Computed values

Within rev-vdW-DF2//r2SCAN+rVV10, the reaction Cl(surface) + HF(g) → F(surface) + HCl(g) on Cl-terminated Si(100)-(2×1), one Cl per dimer atom, after substituting F for 1.7 Cl per nm² (simulation cell with a 1.18 nm² cross-section parallel to the surface) (remark: r2SCAN+rVV10 missed its lab check on metals) is found to have a mean energy of reaction for building up this coverage from zero of -0.13 eV and an avg. reaction energy, initial coverage 0.8 nm⁻², final coverage as stated of -0.13 eV. The reaction OH(surface) + HF(g) → F(surface) + H2O(g) on rearranged form of amorphous SiO2 with OH, after replacing 2.8 OH per nm² by F (1.45 nm² cell) was studied in HSE06//r2SCAN+rVV10 (remark: not checked against measurements; one patch of a glass that a learned potential made), where its mean energy of reaction for building up this coverage from zero equals -0.37 eV and its avg. reaction energy, initial coverage 1.4 nm⁻², final coverage as stated equals -0.36 eV. The reaction HCl(g) → HCl(surface, split or whole) on HCl/AlN(10-10) (2.2 molecules nm⁻² adsorbed on the clean surface) (simulation cell with a 0.93 nm² cross-section parallel to the surface) was studied in (RPA+rSE)@PBEsol//r2SCAN+rVV10 (remark: not checked against measurements), where its mean energy of reaction for building up this coverage from zero equals -3.50 eV. Within RPBE//r2SCAN+rVV10, the reaction HF(g) → HF(surface, split or whole) on HF/α-MoO3(010) adsorption system (10.8 molecules nm⁻², initially clean surface) (simulation cell with a 1.29 nm² cross-section parallel to the surface) (remark: not checked against measurements; a rebuilt layer, which a real surface needn't reach; the slab may be too thin) is found to have a mean energy of reaction for building up this coverage from zero of -0.23 eV and an avg. reaction energy, initial coverage 7.0 nm⁻², final coverage as stated of -0.14 eV.